- (11-20) rhombohedral AlGaN₂ surface (space group R3m), t_film = 7.8 Å: GGA-PBEsol calculated direct gap Eg,dir 1.901 eV